We ran PBEsol ΔSCF on r²SCAN+rVV10 geometries on a C atom (bonded to 2 H, C and Si) of intact adsorbed Si(nPr)(OMe)3 on clean Mo(110) surface (coverage 0.65 × 10¹⁴ cm⁻²) (remark: its lab check passed, but had no case like this; at best metastable, as a reacted form is lower; the hole is probably overscreened in this small cell; a charge-transfer final state, so the main line may lie higher) and found that its C 1s BE (vs. E<sub>F</sub>, one-point calibration to experiment) is 285.92 eV. When CH<sub>3</sub>CHCH<sub>2</sub>(ads) → CH<sub>3</sub>CCH<sub>2</sub>(ads) + H(ads) on HfN(100) with mixed Hf/N termination is calculated with RPBE//rev-vdW-DF2, the activation energy (E<sub>a</sub>) relative to the adsorbed reactant state is 1.10 eV and the TS energy vs. gas-phase reactant is 0.86 eV. When a free-standing 1.07 nm diameter [110] nanowire of AuAl2 (Fm-3m) (21 atoms per repeat, as Al14Au7) is calculated with PBEsol + non-self-consistent spin-orbit coupling on rescaled r²SCAN geometries (remark: partly reconstructed from the ideal cut), the DOS at E<sub>F</sub> is 0.425 states/(eV atom). We ran rev-vdW-DF2 on an ordered monolayer of the thiol C18H38S (R-SH → RS* + H*, R = octadecyl, H* on a surface anion) on bare Ga<sub>2</sub>O<sub>3</sub>(010) in its β phase (molecular coverage 1.46 nm⁻², 1 per periodic cell) (remark: this kind of calculation missed its lab check; such tilts were far too large; includes a rearrangement of the surface) and found that its tilt angle of the tails relative to the surface normal is 75 °. When a Ru atom (in a molecule with no bond to the surface; bonded to 10 C) of intact adsorbed Ru(EtCp)2 on 1 ML H(fcc)/Ru(0001) (coverage 0.99 × 10¹⁴ cm⁻²) is calculated with r²SCAN on r²SCAN+rVV10 geometries (remark: a charge-transfer final state, so the main line may lie higher), the Bader charge on core-ionised Ru, counting the hole's positive charge is 0.36 e and the Bader electrons gained by the adsorbate upon core-hole creation (overestimates the charge transfer) is 0.41. We ran harmonic transition-state theory on RPBE//rev-vdW-DF2 on the reaction AlH(Me-amd)* → Al(Me-amd)* + H* on Al-terminated NiAl(100) (Me-amd: N,N'-dimethylacetamidinate) and found that its log₁₀ of the forward rate constant k<sub>f</sub> (s⁻¹) at 200 °C is 4.1, its log₁₀ of the forward rate constant k<sub>f</sub> (s⁻¹) at 300 °C is 5.7, its log₁₀ of the forward rate constant k<sub>f</sub> (s⁻¹) at 400 °C is 6.8 and its log10 of the reverse rate constant in s⁻¹ at 300 °C, per site at unit coverages is 5.6. We ran RPBE ΔSCF on r²SCAN+rVV10 geometries on a C atom (bonded to H, 2 C and Mg, and to Ta of the surface; C-C 1.57 to 1.63 Å, C-Mg 2.20 Å, C-surface Ta 2.38 Å; one of 2 alike) of intact adsorbed MgCp2 on bare cubic TaN(100), distorted (coverage 0.65 per nm²) (remark: not checked against measurements; the thin slab distorts; the surface is metastable, as it has a lower form; partly dissociated, with a bond stretched by over 18%; the slab is probably too thin, so it may be 0.4 eV off) and found that its core-level C 1s binding-energy shift (relative to C bonded to H, 2 C and Mg in gaseous MgCp2, after adding the adsorbate-free surface's work function) is -2.50 eV. We ran HSE06 on the Cr-Au pair (Cr<sub>i</sub>–Au<sub>Si</sub>) in elemental silicon (charge 0, spin 3/2, about C3v symmetry, nucleus: Si with 4 Si at 2.32 to 2.36 Å, 6.0 Å from the atom with the most spin, mean of 3 alike) (remark: may be spin-contaminated; sensitive to the k-mesh) and found that its atomic spin population (Voronoi partitioning) is -0.016 electrons, its N<sub>s</sub>↑ − N<sub>s</sub>↓ in the atom's PAW sphere is -0.001 electrons, its spin-up minus spin-down p occupation in the atom's PAW sphere is -0.006 electrons and its d contribution to the site's PAW-sphere spin magnetisation is -0.001 electrons. When a C atom (in a molecule with no bond to the surface; bonded to 2 H and 2 C) of intact adsorbed Si(nPr)(OMe)3 on α-cristobalite SiO2(101) with 4.9 single silanols per nm² (coverage 0.61 per nm²) is calculated with r²SCAN ΔSCF on r²SCAN+rVV10 geometries (remark: not checked against measurements), the core-level C 1s binding-energy shift (relative to C bonded to 2 H and 2 C in gaseous Si(nPr)(OMe)3) is 0.63 eV, the initial-state part of the C 1s shift (relative to C bonded to 2 H and 2 C in gaseous Si(nPr)(OMe)3) is 1.10 eV and the final-state (screening) part of the C 1s shift (relative to C bonded to 2 H and 2 C in gaseous Si(nPr)(OMe)3) is -0.47 eV. We ran ωB97M-V/SMD//B3LYP-D4 on the aqueous cleavage of the Mo-O bond of MoO2(OH)-OMoO2OH (a cluster model of MoO3) by H2PO4⁻ (3 further explicit waters, etchant at 1 mol/L, a path on which the metal first binds the new group) (remark: this method missed its lab check; the metal has fewer neighbors than in many solids, so may react far more easily than its film; the metal may hold too few waters; ωB97M-V's barriers on metals are below measured ones; forms with a further bridge, which can be much lower, were left out) and found that its gas-phase electronic contribution to the activation free energy at 25 °C is 87.9 kJ/mol, its continuum solvation correction ΔΔG_solv to the free-energy barrier at 25 °C is -51.0 kJ/mol, its ΔZPE term of the free-energy barrier ΔG‡ at 25 °C is -8.2 kJ/mol, its thermal enthalpy contribution to ΔG‡ at 25 °C is -1.6 kJ/mol and its entropy term (-TΔS) of the free energy barrier at 25 °C is 4.5 kJ/mol. We ran r²SCAN+rVV10 on the band of the symmetric N-C stretch of CH3 bonded to N (3 modes per cell) at the reacting site after the step Si-H* + Hf(NMe2)4 → Si-Hf(NMe2)3* + HNMe2 on Si<sub>0.5</sub>Ge<sub>0.5</sub>(100)-(2×1):H (one H bonded to each dimer atom) (cell area 1.2 nm²) (remark: one random arrangement of the alloy; the product may have lower forms) and found that its intensity-weighted band center in the harmonic approximation is 959 cm^-1 and its harmonic freq. (deuterated, H → D) is 831 cm^-1. We ran ωB97M-V//ωB97X-D3(BJ) on the gas-phase dissociation MgH(NEt2) → MgH + NEt2 (remark: not checked against measurements) and found that its energy required to break the bond at T = 0 K is 3.09 eV.